Al1 La2 Te1 (space group No. 123); DFT-HSE06; density of states within about 0.2 eV of the Fermi energy: 0.692 states/eV per atom; Fermi velocity averaged over the Fermi surface: 3.376 10⁵ m/s; c11: 62.15 GPa; c12: 77.97 GPa; c13: 12.28 GPa; c33: 128.0 GPa
N2 Ti1 W2 Zr1 (space group No. 38); DFT-PBEsol; atomic volume: 12.9 Å^3/atom
Ge1 O3 Zn1 (space group No. 38); DFT-r2SCAN; atomic volume: 14.3 Å^3/atom
Cd1 Na1 P1 (space group No. 129); PET-OMAD-S (machine-learned potential); bulk elastic modulus: 40 GPa
Cu2CdGeSSe3 (space group Cm); LAK; conduction-band effective mass: 0.10 mₑ
Hf1 Pd1 Rh1 Zn1 (space group No. 119), keeping the HfRhNiZn lattice; DFT-r2SCAN; density of states within about 0.2 eV of the Fermi energy: 0.274 states/eV per atom; Fermi velocity averaged over the Fermi surface: 7.143 10⁵ m/s; direction-averaged ωp: 5.198 eV; basal-plane Drude plasma energy ħω_p: 2.885 eV; ωp ∥ c: 8.025 eV; ρ × λ (directional average): 13.74 10⁻¹⁶ Ω m²
O1 S1 Zn2 (space group No. 6); DFT-HSE06; atomic volume: 15.5 Å^3/atom
Br1 Cs1 F2 (space group No. 166), +0.75% isotropic strain within the (0001) plane; DFT-r2SCAN (remark: without LO-TO splitting); highest optical phonon frequency at Γ: 450 1/cm
Ge1 O4 Zr1 (space group No. 65); DD-PBE0; calculated band-gap energy: 3.56 eV
Co9 Cu1 Pd2 (space group No. 71); DFT-HSE06 (remark: doubtful: the cell isn't fully relaxed); calculated band-gap energy: 0.00 eV
Mo2 Pt1 S8 Sn1 (space group No. 187); BEEF-vdW (remark: doubtful: it relaxed to a cell whose proportions differ from the given one's by over 8%); formation enthalpy: -0.35 eV/atom
B1 Mg3 N3 (space group No. 194), +1.5% isotropic strain within the (0001) plane; r²SCANh; calculated smallest direct gap: 2.332 eV; total energy per atom referenced to zero strain: 3.799 meV atom⁻¹; average in-plane stress (tensile positive): 3.206 GPa
Al2 C1 O1 (space group No. 166), +0.75% isotropic strain within the (10-10) plane; GW (G₀W₀@r²SCAN); calculated smallest direct gap: 2.062 eV
Ag1 Cl4 Cs5 (space group No. 139), keeping the Cs5AgBr4 lattice; DFT-HSE06; calculated band-gap energy: 1.98 eV
Se3 Si1 Zn1 (space group No. 148); r²SCAN+D3(BJ)-ATM; orientationally averaged electronic relative permittivity εr,∞: 8.106; polarization-averaged long-wavelength refractive index: 2.847
Hg1 Mg2 Se5 Zn2 (space group No. 160), keeping the Mg2HgZn2S5 lattice; DFT-HSE06; calculated band-gap energy: 1.95 eV